Relaxed structures from a DFT study of interstitial H near the interface of amorphous HfO2 on monolayer WS2

They can include metastable forms and reference structures, such as a clean host or a free molecule. Learned potentials proposed many of the starting structures, and made any amorphous part.

A periodic cell (H9Hf46O96S32W16, charge +1), relaxed in r2SCAN+rVV10:
199
Lattice="12.6808 0 0 0 10.9819 0 0 0 19.6542" pbc="T T T"
S 1.303 1.335 1.5
S 4.465 1.34 1.504
S 7.635 1.339 1.485
S 10.822 1.346 1.514
S 2.882 4.085 1.523
S 6.049 4.086 1.488
S 9.239 4.073 1.492
S 12.409 4.078 1.493
S 1.313 6.83 1.493
S 4.452 6.846 1.524
S 7.635 6.833 1.481
S 10.822 6.821 1.469
S 2.9 9.584 1.498
S 6.052 9.583 1.521
S 9.233 9.599 1.505
S 12.416 9.583 1.471
W 7.64 3.173 3.045
W 9.226 5.917 3.036
W 12.407 5.914 3.05
W 10.834 8.654 3.028
W 2.882 0.423 3.07
W 6.058 0.428 3.071
W 9.221 0.438 3.061
W 12.4 0.411 3.062
W 1.298 3.163 3.074
W 4.479 3.171 3.066
W 10.823 3.18 3.069
W 2.886 5.921 3.079
W 6.057 5.918 3.055
W 1.31 8.66 3.051
W 4.473 8.668 3.082
W 7.638 8.657 3.055
S 1.278 1.32 4.62
S 4.473 1.339 4.631
S 10.801 1.341 4.63
S 7.638 1.354 4.627
S 2.897 4.087 4.636
S 6.069 4.093 4.618
S 9.222 4.098 4.615
S 12.402 4.102 4.63
S 1.3 6.836 4.628
S 4.484 6.831 4.636
S 7.649 6.83 4.611
S 10.805 6.827 4.589
S 2.881 9.573 4.636
S 6.07 9.577 4.643
S 9.241 9.554 4.581
S 12.405 9.553 4.6
H 2.951 2.448 6.468
H 8.99 10.12 6.704
H 11.253 7.468 6.954
O 2.461 2.068 7.206
H 8.998 3.435 7.171
O 11.9 10.707 7.277
O 12.049 2.611 7.429
H 6.266 5.453 7.422
O 12.123 7.549 7.366
O 9.14 10.797 7.374
Hf 10.697 1.226 7.562
O 6.661 6.327 7.576
O 1.587 4.765 7.653
O 3.614 6.661 7.652
O 5.264 3.878 7.805
O 8.934 2.839 7.937
O 4.287 9.817 7.877
O 1.899 9.802 8
O 5.125 1.115 8.287
Hf 3.586 4.797 8.338
Hf 3.102 0.492 8.405
O 10.998 5.028 8.363
Hf 12.623 9.321 8.419
Hf 0.967 2.949 8.501
O 7.55 8.993 8.504
Hf 0.074 5.883 8.581
Hf 6.568 2.621 8.689
Hf 3.236 8.241 8.685
Hf 5.974 10.223 8.891
O 1.276 7.548 9.086
O 7.471 0.706 9.262
O 1.117 1.133 9.286
Hf 7.186 7.053 9.283
O 9.097 6.453 9.445
O 10.695 8.87 9.422
Hf 9.088 10.078 9.429
O 10.458 0.746 9.458
O 2.938 3.222 9.601
O 7.45 4.428 9.569
Hf 9.59 4.424 9.632
O 5.285 8.108 9.609
O 0.537 4.311 9.936
O 3.701 5.571 10.21
O 3.18 0.173 10.361
O 0.425 9.746 10.368
O 5.926 2.566 10.548
O 12.172 6.581 10.469
O 11.111 3.219 10.609
O 3.045 8.302 10.806
O 5.779 10.59 10.82
O 8.431 8.563 10.874
O 8.543 2.684 11.026
Hf 10.194 7.376 10.971
O 6.497 6.245 11.123
Hf 1.157 0.538 11.223
Hf 0.854 7.98 11.207
Hf 10.295 1.594 11.348
Hf 4.62 6.997 11.347
O 8.861 10.956 11.333
O 10.231 5.365 11.405
Hf 7.092 1.095 11.461
Hf 2.957 4.002 11.502
Hf 6.844 4.188 11.588
Hf 12.169 4.714 11.706
Hf 4.043 10.197 11.927
O 1.512 5.418 11.998
O 1.793 2.316 12.11
O 12.039 0.783 12.215
O 11.622 8.299 12.153
O 4.889 4.278 12.318
O 5.25 8.621 12.526
O 2.053 10.257 12.508
Hf 8.249 9.316 12.795
O 9.273 7.415 13.016
O 4.53 0.661 13.091
O 6.855 2.462 13.067
O 8.197 4.701 13.062
O 1.491 7.899 13.061
O 3.75 6.583 13.171
O 7.128 10.901 13.211
O 9.802 1.721 13.324
O 12.294 3.581 13.397
O 12.17 6.153 13.638
O 9.945 9.854 13.551
O 2.801 4.031 13.715
Hf 1.803 6.092 14.017
Hf 11.051 7.961 14.094
Hf 11.174 0.385 14.17
Hf 1.331 2.611 14.176
O 6.024 5.977 14.218
Hf 8.535 3.044 14.319
Hf 8.056 6.31 14.424
Hf 5.033 7.768 14.381
O 7.19 8.34 14.43
Hf 1.602 9.467 14.416
Hf 5.905 0.912 14.494
Hf 4.657 4.483 14.493
O 12.247 9.607 14.582
O 1.714 0.563 14.692
O 3.565 9.13 14.852
O 4.797 2.522 15.179
Hf 11.565 4.799 15.195
O 9.994 6.185 15.157
O 0.945 4.586 15.339
O 12.445 1.784 15.382
O 1.385 7.551 15.402
O 10.186 3.293 15.495
O 7.805 4.55 15.54
O 3.449 5.85 15.502
O 7.527 1.814 15.572
O 5.712 10.316 15.698
O 10.184 0.564 15.842
O 9.921 8.731 15.901
O 2.27 2.618 16.137
O 11.988 6.598 16.394
O 5.247 7.818 16.402
O 7.856 6.95 16.503
O 5.293 4.53 16.636
Hf 7.093 8.915 16.627
Hf 1.282 0.746 16.748
O 1.644 9.694 16.664
Hf 3.901 9.537 16.876
Hf 11.223 2.12 17.072
Hf 4.236 2.482 17.14
Hf 10.17 7.129 17.131
O 11.831 4.127 17.185
O 8.084 10.553 17.19
O 3.342 0.555 17.334
Hf 1.232 4.014 17.317
Hf 0.828 7.756 17.269
O 12.072 0.148 17.443
Hf 7.206 5.095 17.363
Hf 10.258 10.204 17.383
Hf 7.749 1.582 17.544
Hf 3.812 6.019 17.478
O 3.07 7.943 17.832
O 1.626 5.954 17.869
O 5.803 1.589 17.959
O 0.547 2.246 18.041
O 11.599 8.476 17.964
O 3.252 4.03 18.081
O 9.748 1.304 18.227
O 7.828 3.462 18.183
O 5.655 9.471 18.17
O 9.178 5.678 18.255
O 8.939 8.525 18.268
O 5.682 6.127 18.544
H 5.843 10.348 18.541
H 9.557 4.888 18.659
H 5.847 6.942 19.032
H 8.817 8.358 19.208

A periodic cell (H9Hf46O96S32W16, charge -1), relaxed in r2SCAN+rVV10:
199
Lattice="12.6808 0 0 0 10.9819 0 0 0 19.6542" pbc="T T T"
S 1.444 1.377 1.507
S 4.589 1.383 1.519
S 7.754 1.376 1.473
S 10.96 1.382 1.495
S 3.017 4.12 1.541
S 6.17 4.119 1.5
S 9.365 4.102 1.483
S 12.547 4.111 1.495
S 10.953 6.85 1.46
S 1.449 6.863 1.5
S 4.579 6.884 1.542
S 7.755 6.863 1.48
S 3.033 9.624 1.511
S 6.177 9.618 1.521
S 9.367 9.627 1.485
S 12.556 9.615 1.466
W 9.353 0.47 3.033
W 7.771 3.205 3.045
W 9.353 5.945 3.026
W 12.535 5.948 3.048
W 7.771 8.693 3.048
W 10.965 8.688 3.016
W 12.534 0.449 3.055
W 3.013 0.464 3.087
W 6.187 0.466 3.07
W 1.431 3.2 3.089
W 4.606 3.207 3.091
W 10.949 3.212 3.061
W 3.015 5.953 3.095
W 6.186 5.952 3.063
W 1.441 8.694 3.055
W 4.604 8.706 3.094
S 1.405 1.358 4.634
S 7.782 1.377 4.607
S 10.926 1.368 4.615
S 6.208 4.126 4.629
S 9.353 4.128 4.613
S 12.52 4.136 4.63
S 1.422 6.871 4.636
S 4.618 6.866 4.649
S 7.786 6.865 4.608
S 10.928 6.861 4.578
S 3.007 9.609 4.648
S 6.208 9.615 4.644
S 9.376 9.597 4.569
S 12.531 9.59 4.595
S 4.607 1.374 4.653
S 3.022 4.12 4.663
H 9.05 10.242 6.685
H 11.284 7.361 6.967
H 7.404 2.503 7.093
O 2.449 1.952 7.217
O 12.181 2.547 7.267
O 11.901 10.589 7.261
H 6.268 5.448 7.37
O 12.152 7.469 7.376
O 9.175 10.889 7.389
O 3.547 6.724 7.521
Hf 10.814 1.226 7.639
H 8.539 2.669 7.645
O 1.543 4.765 7.583
O 6.61 6.339 7.55
O 5.14 3.971 7.657
O 4.247 9.739 7.851
O 1.843 9.69 8.001
O 9.46 2.804 8.073
Hf 3.498 4.872 8.217
Hf 2.973 0.417 8.327
O 4.991 1.04 8.29
Hf 1.088 2.845 8.339
O 11.051 5.014 8.402
O 7.512 9.016 8.448
Hf 12.568 9.243 8.449
Hf 6.21 2.614 8.586
Hf 0.103 5.823 8.608
Hf 3.219 8.189 8.724
Hf 5.91 10.202 8.884
O 1.271 7.484 9.149
Hf 7.152 7.099 9.234
O 7.399 0.683 9.277
O 0.999 1.109 9.315
O 9.025 6.383 9.407
O 10.619 8.792 9.388
Hf 9.058 10.09 9.406
O 10.557 0.62 9.528
O 3.012 3.254 9.523
O 7.42 4.262 9.479
Hf 9.557 4.336 9.541
O 5.244 8.078 9.623
O 0.697 4.258 10.005
O 3.542 5.7 10.08
O 3.087 0.124 10.337
O 0.383 9.68 10.4
O 12.113 6.534 10.467
O 5.835 2.542 10.598
O 11.119 3.175 10.571
O 8.37 8.541 10.827
O 5.709 10.571 10.813
Hf 10.125 7.313 10.925
O 3.025 8.264 10.892
O 6.492 6.204 11.025
O 8.522 2.667 11.093
Hf 1.096 0.501 11.218
Hf 0.824 7.901 11.233
Hf 10.261 1.575 11.34
Hf 2.738 4.061 11.343
O 8.83 10.934 11.315
Hf 7.038 1.092 11.399
O 10.181 5.308 11.389
Hf 4.593 6.859 11.389
Hf 6.794 4.157 11.492
Hf 12.111 4.683 11.646
Hf 3.966 10.113 11.859
O 1.425 5.567 11.986
O 1.713 2.33 12.067
O 11.545 8.252 12.131
O 4.768 4.508 12.158
O 11.994 0.774 12.255
O 5.257 8.565 12.475
O 2.007 10.256 12.532
Hf 8.191 9.316 12.746
O 8.102 4.709 13.032
O 9.197 7.402 12.98
O 4.437 0.545 13.109
O 6.746 2.476 13.055
O 1.409 7.923 13.107
O 7.084 10.913 13.174
O 9.758 1.705 13.331
O 3.691 6.63 13.261
O 12.244 3.609 13.378
O 9.88 9.844 13.537
O 2.713 4.061 13.622
O 12.123 6.181 13.693
Hf 1.721 6.105 14.031
Hf 1.27 2.624 14.135
Hf 10.98 7.964 14.056
Hf 11.115 0.373 14.171
O 5.959 6.017 14.208
Hf 8.463 3.041 14.259
Hf 5.826 0.912 14.432
Hf 4.562 4.533 14.402
Hf 8 6.304 14.393
Hf 5.02 7.845 14.365
O 7.17 8.356 14.426
Hf 1.545 9.481 14.426
O 12.182 9.592 14.587
O 1.649 0.573 14.687
O 3.502 9.125 14.868
O 4.728 2.562 15.092
O 9.941 6.215 15.148
Hf 11.498 4.806 15.197
O 0.876 4.575 15.328
O 12.385 1.795 15.361
O 1.332 7.551 15.44
O 7.473 1.814 15.531
O 10.117 3.303 15.473
O 7.766 4.552 15.511
O 3.329 5.751 15.532
O 5.676 10.288 15.651
O 10.12 0.568 15.846
O 9.846 8.752 15.913
O 2.223 2.632 16.104
O 5.199 7.812 16.401
O 11.931 6.565 16.462
O 7.8 6.948 16.493
O 5.249 4.528 16.602
Hf 7.054 8.919 16.613
Hf 1.241 0.759 16.733
O 1.592 9.705 16.685
Hf 3.851 9.536 16.874
Hf 11.169 2.12 17.052
Hf 4.198 2.517 17.067
Hf 10.109 7.145 17.125
O 11.779 4.111 17.18
O 8.027 10.559 17.206
O 3.309 0.569 17.288
Hf 1.186 4.018 17.299
Hf 7.155 5.091 17.329
Hf 0.773 7.752 17.29
O 12.022 0.161 17.429
Hf 10.206 10.213 17.392
Hf 7.706 1.594 17.493
Hf 3.761 6.008 17.466
O 3.022 7.938 17.833
O 5.756 1.608 17.89
O 1.577 5.947 17.891
O 0.516 2.249 18.028
O 11.536 8.502 17.963
O 3.209 4.021 18.067
O 9.7 1.315 18.221
O 7.788 3.466 18.159
O 9.127 5.682 18.242
O 5.604 9.492 18.156
O 8.871 8.524 18.277
O 5.636 6.098 18.532
H 5.797 10.372 18.515
H 9.503 4.891 18.646
H 5.8 6.898 19.047
H 8.736 8.339 19.212

A periodic cell (H9Hf46O96S32W16, charge -1), relaxed in r2SCAN+rVV10:
199
Lattice="12.6808 0 0 0 10.9819 0 0 0 19.6542" pbc="T T T"
S 1.361 1.343 1.532
S 4.513 1.345 1.537
S 7.68 1.339 1.501
S 10.877 1.346 1.53
S 6.09 4.085 1.51
S 9.292 4.075 1.503
S 12.467 4.078 1.518
S 1.365 6.831 1.514
S 4.499 6.843 1.539
S 7.684 6.837 1.493
S 10.874 6.826 1.484
S 2.946 9.596 1.519
S 6.103 9.59 1.531
S 9.286 9.603 1.512
S 12.468 9.589 1.492
S 2.934 4.081 1.554
W 9.276 5.92 3.046
W 10.877 8.662 3.044
W 2.935 0.43 3.105
W 6.107 0.428 3.095
W 9.271 0.433 3.073
W 12.456 0.417 3.084
W 1.353 3.166 3.111
W 4.527 3.172 3.103
W 7.693 3.177 3.055
W 10.873 3.181 3.085
W 2.937 5.918 3.102
W 6.108 5.922 3.07
W 12.456 5.918 3.068
W 1.359 8.662 3.069
W 4.523 8.669 3.087
W 7.694 8.665 3.066
S 10.847 1.339 4.641
S 7.694 1.359 4.637
S 6.127 4.098 4.638
S 9.272 4.101 4.626
S 1.349 6.838 4.649
S 7.702 6.837 4.621
S 10.85 6.833 4.603
S 6.115 9.567 4.648
S 9.29 9.563 4.614
S 12.453 9.555 4.619
S 1.333 1.326 4.66
S 4.528 1.339 4.673
S 2.948 4.09 4.677
S 12.445 4.107 4.653
S 4.538 6.836 4.651
S 2.934 9.569 4.655
H 6.821 10.917 6.93
H 11.215 7.461 7.035
H 8.195 10.82 7.085
O 2.413 2.046 7.228
H 9.061 3.435 7.18
O 11.997 2.587 7.341
O 11.885 10.652 7.285
H 6.267 5.467 7.431
O 12.11 7.52 7.394
O 9.16 10.765 7.376
O 6.73 6.317 7.545
Hf 10.687 1.168 7.584
O 1.541 4.763 7.612
O 3.581 6.624 7.613
O 5.291 3.932 7.776
O 4.267 9.818 7.827
O 8.947 2.837 7.939
O 1.878 9.779 8.001
Hf 3.051 0.552 8.349
O 5.05 1.203 8.341
Hf 3.546 4.734 8.268
Hf 0.974 2.857 8.35
O 10.997 4.99 8.378
Hf 12.637 9.291 8.439
Hf 0.083 5.832 8.59
O 7.555 8.964 8.564
Hf 6.014 10.332 8.616
Hf 6.544 2.629 8.664
Hf 3.253 8.217 8.656
O 1.287 7.509 9.09
O 7.508 0.777 9.275
O 0.986 1.126 9.327
Hf 7.168 7.055 9.277
O 10.689 8.83 9.445
Hf 9.096 10.047 9.431
O 10.497 0.694 9.491
O 9.086 6.414 9.469
O 2.952 3.188 9.579
O 7.442 4.403 9.57
Hf 9.579 4.391 9.637
O 5.232 7.951 9.563
O 0.595 4.269 9.933
O 3.648 5.553 10.157
O 3.11 0.208 10.34
O 0.424 9.698 10.397
O 5.917 2.571 10.543
O 12.169 6.541 10.475
O 11.117 3.184 10.596
O 5.773 10.578 10.678
O 3.048 8.297 10.795
O 8.447 8.53 10.898
Hf 10.191 7.338 10.974
O 8.551 2.686 11.052
O 6.503 6.222 11.136
Hf 1.149 0.518 11.22
Hf 0.873 7.928 11.201
Hf 10.279 1.574 11.348
Hf 4.61 6.932 11.313
O 8.848 10.936 11.33
Hf 7.043 1.05 11.398
Hf 2.901 3.996 11.434
O 10.24 5.324 11.421
Hf 6.834 4.165 11.574
Hf 12.18 4.67 11.655
Hf 4.065 10.18 11.792
O 1.499 5.451 11.988
O 1.759 2.315 12.109
O 12.025 0.767 12.242
O 11.626 8.259 12.161
O 4.854 4.306 12.279
O 5.252 8.594 12.475
O 2.094 10.248 12.509
Hf 8.257 9.305 12.782
O 4.553 0.624 13.012
O 9.278 7.393 13.031
O 6.837 2.442 13.055
O 8.182 4.691 13.065
O 1.497 7.891 13.062
O 3.75 6.574 13.199
O 7.112 10.874 13.177
O 9.797 1.698 13.336
O 12.287 3.585 13.397
O 9.952 9.838 13.551
O 2.773 4.032 13.688
O 12.186 6.157 13.682
Hf 1.785 6.08 14.015
Hf 11.061 7.945 14.088
Hf 11.176 0.365 14.167
Hf 1.319 2.608 14.158
O 6.016 5.977 14.231
Hf 8.523 3.022 14.293
Hf 5.042 7.79 14.337
Hf 5.884 0.903 14.438
Hf 8.054 6.293 14.419
O 7.196 8.332 14.422
Hf 1.618 9.467 14.39
Hf 4.629 4.49 14.451
O 12.257 9.593 14.586
O 1.716 0.559 14.687
O 3.562 9.112 14.865
O 4.778 2.519 15.135
Hf 11.557 4.783 15.194
O 9.992 6.173 15.169
O 0.934 4.566 15.344
O 12.441 1.77 15.379
O 1.384 7.544 15.405
O 7.514 1.793 15.549
O 10.175 3.276 15.492
O 7.811 4.534 15.537
O 3.409 5.789 15.52
O 5.715 10.308 15.671
O 10.178 0.548 15.846
O 9.917 8.722 15.909
O 2.269 2.609 16.13
O 11.989 6.568 16.426
O 5.247 7.809 16.378
O 7.852 6.94 16.504
O 5.293 4.505 16.627
Hf 7.085 8.903 16.603
Hf 1.285 0.734 16.737
O 1.65 9.686 16.671
Hf 3.9 9.52 16.868
Hf 11.217 2.103 17.064
Hf 4.239 2.481 17.106
Hf 10.171 7.119 17.133
O 11.826 4.103 17.187
O 8.076 10.534 17.2
O 3.349 0.546 17.314
Hf 1.23 3.998 17.313
Hf 0.833 7.743 17.265
O 12.071 0.137 17.441
Hf 7.203 5.077 17.35
Hf 10.258 10.191 17.386
Hf 7.745 1.567 17.515
Hf 3.807 5.995 17.471
O 3.073 7.923 17.828
O 5.802 1.584 17.934
O 1.626 5.936 17.878
O 0.552 2.229 18.037
O 11.605 8.473 17.96
O 3.252 4.008 18.08
O 9.742 1.292 18.224
O 7.828 3.445 18.171
O 5.655 9.449 18.159
O 9.175 5.664 18.254
O 8.953 8.511 18.282
O 5.68 6.111 18.533
H 5.851 10.316 18.546
H 9.55 4.873 18.658
H 5.843 6.924 19.026
H 8.834 8.345 19.222

A periodic cell (H9Hf46O96S32W16, charge -1), relaxed in r2SCAN+rVV10:
199
Lattice="12.6808 0 0 0 10.9819 0 0 0 19.6542" pbc="T T T"
S 1.397 1.429 1.514
S 4.554 1.435 1.507
S 7.72 1.429 1.493
S 10.921 1.432 1.523
S 2.973 4.169 1.539
S 6.136 4.171 1.506
S 9.33 4.153 1.504
S 12.505 4.157 1.509
S 1.403 6.91 1.493
S 4.545 6.932 1.533
S 7.719 6.914 1.486
S 10.912 6.9 1.47
S 2.993 9.674 1.484
S 6.14 9.678 1.523
S 9.327 9.687 1.493
S 12.511 9.68 1.472
W 9.314 6.002 3.039
W 1.41 8.746 3.039
W 7.732 8.745 3.049
W 10.925 8.74 3.02
W 2.979 0.508 3.072
W 6.138 0.523 3.076
W 9.311 0.521 3.058
W 12.504 0.502 3.077
W 1.397 3.248 3.098
W 4.564 3.255 3.083
W 7.729 3.259 3.058
W 10.914 3.263 3.083
W 2.976 6.006 3.087
W 6.146 6.006 3.069
W 12.497 5.999 3.056
W 4.556 8.759 3.077
S 7.726 1.436 4.631
S 10.889 1.417 4.634
S 6.155 4.178 4.634
S 9.312 4.185 4.625
S 12.492 4.187 4.646
S 1.392 6.929 4.632
S 4.568 6.926 4.645
S 7.741 6.923 4.615
S 10.893 6.917 4.586
S 9.336 9.637 4.572
S 12.505 9.631 4.597
S 2.97 9.67 4.64
S 6.158 9.664 4.641
S 1.405 1.402 4.657
S 4.545 1.419 4.653
S 2.988 4.179 4.662
H 3.079 0.248 6.268
H 8.998 10.086 6.707
H 11.203 7.495 6.995
H 8.976 3.416 7.185
O 11.838 10.65 7.249
O 2.622 2.436 7.396
O 12.026 2.563 7.353
H 6.226 5.435 7.449
O 12.087 7.545 7.379
O 9.095 10.776 7.373
Hf 10.681 1.191 7.558
O 6.698 6.282 7.551
O 1.471 4.822 7.652
O 3.593 6.524 7.705
O 5.309 3.86 7.826
O 8.895 2.8 7.934
O 4.309 9.717 7.868
O 1.877 9.721 7.965
Hf 3.091 0.576 8.12
O 5.162 1.078 8.236
Hf 3.509 4.586 8.28
Hf 0.965 2.911 8.426
O 10.94 4.983 8.352
Hf 12.653 9.315 8.408
O 7.532 8.945 8.512
Hf 0.024 5.859 8.593
Hf 3.221 8.178 8.647
Hf 6.576 2.58 8.675
Hf 5.943 10.187 8.865
O 1.24 7.514 9.104
O 1.04 1.076 9.2
O 7.477 0.668 9.278
Hf 7.162 6.999 9.282
O 10.662 8.827 9.445
Hf 9.066 10.037 9.43
O 10.444 0.707 9.456
O 9.082 6.427 9.464
O 7.445 4.409 9.582
Hf 9.57 4.391 9.646
O 5.279 8.033 9.618
O 2.871 3.205 9.734
O 0.491 4.287 9.925
O 3.719 5.493 10.202
O 3.137 0.102 10.268
O 0.393 9.724 10.374
O 5.923 2.529 10.542
O 12.147 6.554 10.507
O 11.086 3.181 10.613
O 3.025 8.257 10.784
O 5.773 10.549 10.803
O 8.404 8.529 10.891
O 8.533 2.645 11.031
Hf 10.177 7.348 10.975
Hf 1.204 0.53 11.129
O 6.486 6.199 11.148
Hf 0.841 7.965 11.198
Hf 10.302 1.546 11.344
Hf 4.595 6.941 11.31
O 8.86 10.915 11.342
Hf 7.084 1.048 11.44
O 10.214 5.329 11.417
Hf 2.961 4.006 11.536
Hf 6.834 4.142 11.586
Hf 12.16 4.675 11.678
Hf 3.995 10.163 11.828
O 1.485 5.393 12.016
O 1.774 2.281 12.134
O 12.041 0.755 12.209
O 11.605 8.277 12.172
O 4.902 4.216 12.367
O 5.196 8.585 12.514
O 2.03 10.232 12.487
Hf 8.24 9.285 12.795
O 9.259 7.382 13.03
O 4.501 0.599 13.059
O 6.849 2.408 13.066
O 8.178 4.662 13.073
O 1.497 7.868 13.055
O 3.741 6.512 13.17
O 7.108 10.858 13.202
O 9.794 1.687 13.325
O 12.274 3.565 13.408
O 9.933 9.826 13.562
O 2.776 4.003 13.749
O 12.164 6.141 13.676
Hf 1.776 6.062 14.021
Hf 11.176 0.353 14.149
Hf 11.042 7.934 14.095
Hf 1.31 2.574 14.161
Hf 8.518 2.996 14.313
O 6.01 5.953 14.25
Hf 8.041 6.274 14.425
Hf 5.005 7.74 14.352
O 7.171 8.31 14.426
Hf 1.595 9.445 14.392
Hf 5.861 0.875 14.452
Hf 4.637 4.46 14.496
O 12.24 9.578 14.591
O 1.71 0.529 14.697
O 3.536 9.08 14.873
O 4.777 2.49 15.172
Hf 11.548 4.765 15.198
O 9.978 6.152 15.171
O 12.433 1.743 15.379
O 0.924 4.558 15.356
O 1.348 7.527 15.403
O 10.169 3.254 15.497
O 7.796 4.513 15.545
O 3.425 5.827 15.516
O 7.501 1.773 15.565
O 5.688 10.294 15.693
O 10.179 0.524 15.834
O 9.904 8.697 15.907
O 2.252 2.582 16.142
O 11.972 6.544 16.435
O 5.232 7.795 16.39
O 7.84 6.92 16.508
O 5.278 4.491 16.643
Hf 7.066 8.882 16.607
Hf 1.268 0.709 16.745
O 1.633 9.661 16.677
Hf 3.884 9.499 16.876
Hf 11.206 2.079 17.065
Hf 4.219 2.446 17.132
Hf 10.155 7.1 17.137
O 11.812 4.08 17.191
O 8.063 10.514 17.191
O 3.33 0.522 17.335
Hf 1.214 3.976 17.319
Hf 0.815 7.723 17.271
O 12.057 0.115 17.447
Hf 7.191 5.059 17.36
Hf 10.244 10.173 17.381
Hf 7.728 1.544 17.53
Hf 3.792 5.982 17.482
O 3.056 7.904 17.838
O 1.614 5.917 17.878
O 5.788 1.562 17.959
O 0.533 2.206 18.042
O 11.591 8.455 17.96
O 3.236 3.99 18.082
O 9.729 1.265 18.219
O 7.819 3.426 18.175
O 5.642 9.421 18.171
O 9.159 5.649 18.262
O 8.939 8.497 18.285
O 5.668 6.098 18.539
H 5.836 10.283 18.568
H 9.536 4.86 18.669
H 5.828 6.912 19.032
H 8.815 8.319 19.222
